Calculated properties

a-InGaZnO4 (cooling rate 270 K/ps), Ga atom (bonded to 4 O; 3.06 Å from the defect) at an O vacancy (charge +2; the missing O was bonded to 1 Ga and 2 Zn; nearest metals Ga at 2.0 Å, Ga at 3.0 Å, Zn at 3.0 Å, Zn at 3.0 Å and Ga at 3.1 Å) by r2SCAN (remark: such values missed their lab check; a learned potential made the glass; includes a lasting rearrangement of the glass) -> ⁷¹Ga QCC (C_Q) 25.6 MHz, asymmetry ηQ of the quadrupole coupling tensor 0.68
interstitial H near the interfaces of the ZrO2/SiO2 stack on Si(001), 1.7 Å into the amorphous SiO2 from interface 1, the upper (001) face of Si against SiO2, bonded to 1 O at charge +1, bonded to 1 Si at charge -1, Fermi level at the VBM of Si, against H2 molecules by r2SCAN (remark: one site in one model; probably a metastable form; not checked against measurements) -> defect formation energy E_f for q = +1 0.87 eV, defect formation energy E_f for q = 0 2.32 eV